Computed values

According to HSE06, ordered In0.6Ga0.4Te (space group I4/mmm) (remark: doubtful: it includes the strain energy of another functional's geometry) has a formation energy of -0.29 eV atom⁻¹. At the HSE06 level, the (100) surface of Fe4CoPt3 (space group I4/mmm) (5.6 Å film) (remark: doubtful: the cells may be in different spin or electronic states, so their differences needn't come from the stated change) shows a net spin moment of 2.07 Bohr magnetons per atom. At the r²SCAN+rVV10 level, neutral Mo on the Se site (site 3 of 7) in ordered W0.25Mo0.75S0.25Se1.75 (space group P3m1) (36 atoms per supercell) shows a total spin magnetic moment of the cell of 2 μ_B and a largest on-site spin moment of 1.639 μ_B. According to LDA, Hf substituting for V in V2MoSi (space group P42/mmc) (1 in 16) (remark: doubtful: the average over energy may be far from the value at the Fermi level itself, and can even change the other way) has a mean density of states in a window of roughly ±0.4 eV centred on EF of 0.865 states/eV per atom. At the PBEsol+D4 level, the (100) UBiTe surface (space group P4/nmm) (d_slab = 8.7 Å) shows a mean density of states in a window of roughly ±0.2 eV centred on EF of 2.701 states/eV per atom, a spin polarization near the Fermi level of 85.48 % and a largest on-site spin moment of 2.399 μ_B. At the optB86b-vdW level, Ta substituting for Co in C15 TiCo2 (sublattice concentration 1/16) (remark: doubtful: it includes the strain energy of another functional's geometry) shows a ΔE_sub of 0.74 eV. As measured, GaP0.75As0.25 (alloy, F-43m) has a band gap of 2.12 eV (300 K, indirect, single-crystal epitaxial film, optical measurement). At the GW (G0W0@r²SCAN) level, ordered GaP0.75As0.25 (space group R3m) shows a calculated widest gap in the density of states around EF of 1.806 eV and a calculated electronic gap between occupied and empty levels of 1.806 eV. According to r²SCAN, the (001) RbNaMgO2 surface (space group C2/c) (d_slab = 9.3 Å) has an ionization potential (IP) of 3.62 eV. According to HSE06, the (001) NaRhF6 surface (space group Fm-3m) (d_slab = 12.5 Å) has a largest on-site spin moment of 1.200 μ_B. According to HISS, the (001) Fe2CoPt3 surface (space group P2/m) (d_slab = 13.0 Å) has a net spin moment of 1.66 Bohr magnetons per atom. According to HSE06, the (100) Ag7Cu2 surface (space group P-1) (d_slab = 9.3 Å) (remark: doubtful: it includes the strain energy of another functional's geometry) has an E_surf of 0.96 J/m^2. At the HSE06 level, the (010) Ag2H2F5 surface (space group Immm) (d_slab = 9.6 Å) (remark: doubtful: it includes the strain energy of another functional's geometry) shows an E_surf of 0.10 J/m^2. According to WC, the (10-10) Sc3Cu4Si2 surface (space group P-62m) (d_slab = 16.4 Å) has a mean density of states in a window of roughly ±0.2 eV centred on EF of 0.568 states/eV per atom. According to r²SCAN+D3(BJ), a neutral vacant Ga site in a sheet of GaSF (48 atoms per supercell) (remark: doubtful) has a CBM depth below vacuum of 6.13 eV. According to r²SCAN, Pb substituting for Ag in Na2AgCl3 (space group C2/m) (sublattice concentration 1/5) has a lattice constant a of 6.916 angstrom, a b-axis lattice constant of 12.00 angstrom, a cell parameter along the c axis of 3.967 angstrom, an average nearest-neighbor distance at the 6-coordinate dopant site of 3.059 angstrom and a change in cell volume per atom of 4.337 %. Experiment gives Ni2SiO4 (Fd-3m) a = 8.02 Å (spinel, high-pressure phase). At the r²SCAN level, Ni2SiO4 (space group Fd-3m) shows a lattice constant a of 8.041 angstrom. At the PBEsol level, ordered Cs0.8K0.2Au (space group P4/mmm) shows a shear modulus (VRH average) of 8.73 GPa, an isotropic Young's modulus in the Voigt–Reuss–Hill (VRH) scheme of 22.06 GPa, a single-crystal elastic constant C11 of 23.81 GPa, a single-crystal elastic constant C12 of 11.85 GPa and a single-crystal elastic constant C13 of 10.86 GPa. At the HSE06 level, the (100) SrAu2SnS4 surface (space group I222) (d_slab = 9.7 Å) shows a calculated bandgap of 2.47 eV. At the PBEsol level, Ge substituting for Pd in PdSe2 (space group Pa-3) (1 in 8) shows a mean density of states in a window of roughly ±0.4 eV centred on EF of 0.575 states/eV per atom. At the LDA+U level, ordered Ba0.5Sr0.5NiO3 (space group P-6m2) shows a cell volume per atom of 12.0 Å³/atom. As measured, undoped HfSiO4 (amorphous) has a band gap of 6.0 eV. According to r²SCAN, Ge substituting for O in zircon-type HfSiO4 (sublattice concentration 1/24) has a calculated widest gap in the density of states around EF of 1.630 eV and a calculated electronic gap between occupied and empty levels of 1.626 eV. According to HSE06+D3(BJ), N substituting for S (site 1 of 2) in ordered PtS0.5SeTe0.5 (space group Cm) (sublattice concentration 1/6) (remark: doubtful: it includes the strain energy of another functional's geometry) has a ΔE_sub of 4.32 eV. In experiments on SiO2 (α-quartz, P3121), the band gap is 8.9 eV. According to HSE06, SiO2 (space group Ibam) has a calculated bandgap of 7.65 eV. At the HSE06 level, Ge7Si5 (space group Pm) shows a calculated widest gap in the density of states around EF of 1.039 eV and a calculated electronic gap between occupied and empty levels of 1.039 eV. According to r²SCAN+D3(BJ)-ATM, neutral Ag on the Sr site in BaSrAgSb (space group F-43m) (32-atom supercell, referenced to the pure elements) has a formation energy E_f of 2.52 eV. According to BEEF-vdW, Ga substituting for In in Mg7In (space group Fm-3m) (sublattice concentration 1/8) has a ΔE_sub of -0.02 eV. At the PBEsol level, a neutral F vacancy in RbLiPdF6 (space group P312) (27-atom cell) shows a calculated widest gap in the density of states around EF of 1.028 eV and a calculated electronic gap between occupied and empty levels of 1.028 eV. According to PBEsol, the (100) surface of KH2NiPO5 (space group Pmn21) (11.0 Å film) has an ionization potential (IP) of 4.91 eV. According to HSE06, a neutral As-on-Ga antisite (site 2 of 2) in In3Ga2Al2As7 (space group P1) (28-atom cell) has a calculated widest gap in the density of states around EF of 0.465 eV and a calculated electronic gap between occupied and empty levels of 0.465 eV. According to r²SCAN, the (001) Mn2CuAs2O8 surface (space group P-1) (d_slab = 18.5 Å) has a net spin moment of 0.85 Bohr magnetons per atom. At the r²SCAN+D4 level, the (11-20) In5N3As2 surface (space group R-3m) (d_slab = 5.2 Å) (remark: doubtful: the gap is so narrow that the bands may be crossed or inverted) shows a calculated bandgap of 0.13 eV. At the r²SCAN level, the (001) NaMgSb surface (space group P4/nmm) (d_slab = 7.6 Å) shows a CBM depth below vacuum of 1.50 eV.